Formula & Symmetry & System & Method & Remark & Result \\
\hline
clean W(110) & - & reaction [C5H14NSi]* + Si2Cl6 → Cl* + [C5H14NSi]Si(SiCl3)Cl2* at a full inhibitor layer of (dimethylamino)trimethylsilane (bound by SiMe3(NMe2) → SiC5H14N* + ½ H2; 2.0 per nm²), simulation cell cross-section 1.48 nm² & rev-vdW-DF2//r²SCAN+rVV10 & not checked against measurements & reaction energy from the separated reactants to the adsorbed products -0.12 eV \\
β-Si3N4(0001) with 6.0 NH2 and 6.0 NH per nm² & - & Si atom (in ClH2Si; bonded to 2 H and Cl, and to N of the surface) of the adsorbed product of the step N-H* + SiH2Cl2 → N-SiH2Cl* + HCl, coverage 0.67 per nm² & PBEsol ΔSCF on r²SCAN+rVV10 geometries & not checked against measurements; the product may have lower forms & ΔBE(Si 2p3/2) vs. Si bonded to 2 H and 2 Cl in SiH2Cl2(g) -2.96 eV \\
amorphous multicomponent oxide with In, Ga and Zn cations in a mole ratio of 10:1:1 & - & In atom (bonded to 5 O; 3.83 Å from the defect) at an O vacancy holding two H (charge 0; as two H on metals; the missing O was bonded to 3 In; nearest metals In at 1.7 Å, In at 2.3 Å, In at 2.3 Å, In at 3.1 Å and In at 3.6 Å) & LAK on r²SCAN geometries & such values missed their lab check, which had only other elements; a learned potential made the glass & indium-115 quadrupolar coupling C_Q -277 MHz \\
amorphous SiO2 with 4.1 OH per nm² & - & reaction O-H* + HBpin → O-B(pin)* + H2 (HBpin = pinacolborane), 1.45 nm² cell & r²SCAN+rVV10 & one patch of a glass that a learned potential made; the slab has a lower form & length of the new B-O bond in the product 1.37 Å \\
one He atom on free-standing monolayer h-BN with a ten-atom hole (two fused rings) whose 8 rim atoms each carry one H & - & at the saddle point for crossing the sheet, with one of the relaxed defect's two inequivalent sides defined as upper & r²SCAN+rVV10 & - & highest harmonic vibrational frequency of the guest (sheet fixed) 209 cm-1; 2nd highest harmonic vibrational frequency of the guest (sheet fixed) 113 cm-1 \\
Mo(CH2CHCHCH)* → Mo* + CH2CHCHCH* on the Mo(110) surface & - & - & r²SCAN+rVV10//rev-vdW-DF2 & the same calculation in rev-vdW-DF2 missed its lab check & forward barrier Ea,fwd, referenced to the adsorbed reactant 0.66 eV \\
HfZrO4 & Cmmm & interstitial N, with the pure elements as reservoirs & rev-vdW-DF2 with HSE06 band edges & a lower state may be missing; not checked against measurements & formation energy (EF = Eg/2) 3.58 eV; lowest-formation-energy charge state at midgap -1 e \\
bare NiSi(010), in the setting Pnma, whose b is the shortest axis & - & surface Ni atom (bonded to 4 Si, and to Cl of the adsorbate; 0.3 Å above the adsorbate-free surface's top heavy atom; one of 2 alike) beside reacted SnCl4 (split into Cl2Sn (on Ni and Si) and 2 × Cl (on Si)), coverage 0.89 per nm² & PBEsol ΔSCF on r²SCAN+rVV10 geometries & its lab check passed, but had no case like this; the thin slab distorts; the surface is metastable, as it has a lower form; other products may be lower & ΔEB(Ni 2p3/2) relative to the substrate line -0.88 eV \\